First-principles data

Q: What does PBEsol give for tetragonal BeZnSi<sub>2</sub>As<sub>4</sub> [I-4] (remark: doubtful)?
A: The electron effective mass is 0.30 m_e.

Q: What does PBEsol give for Li2CuTaTe4 [P-42m, no. 111] (remark: doubtful)?
A: The electron effective mass is 0.83 m_e.

Task: estimate the LDA result for Pb2SeO4F2 [C2/c].
Answer: electron effective mass 0.80 m_e

Q: What does r²SCAN give for orthorhombic BeZnS<sub>2</sub> [Pmn2<sub>1</sub>]?
A: The electron effective mass is 0.40 m_e.

Q: What does PBEsol give for trigonal Ag<sub>3</sub>Al<sub>2</sub>GaS<sub>6</sub> [P31m]?
A: The electron effective mass is 0.36 m_e.

Task: estimate the r²SCAN result for rhombohedral Rb<sub>2</sub>CdSnCl<sub>6</sub> [R-3].
Answer: electron effective mass 0.39 m_e

Q: What does LDA give for rhombohedral ordered Cs<sub>0.8</sub>K<sub>0.2</sub>H [R-3m] (remark: doubtful)?
A: The electron effective mass is 0.40 m_e.

Q: What does SCAN+rVV10 give for monoclinic In<sub>3</sub>GaAl<sub>2</sub>As<sub>2</sub>P<sub>4</sub> [Cm]?
A: The electron effective mass is 0.11 m_e.

Task: estimate the mBEEF result for monoclinic ordered Cd<sub>0.25</sub>Zn<sub>0.75</sub>Se<sub>0.5</sub>Te<sub>0.5</sub> [Cm].
Answer: electron effective mass 0.13 m_e

Task: estimate the PBEsol result for Li2SeO4 [P4122].
Answer: electron effective mass 0.78 m_e

Task: estimate the r²SCAN result for monoclinic Mg<sub>3</sub>SeS<sub>2</sub> [Pm].
Answer: electron effective mass 0.26 m_e

Q: What does r²SCAN give for monoclinic NaSnF<sub>2</sub>Br [P2<sub>1</sub>/m]?
A: The electron effective mass is 0.75 m_e.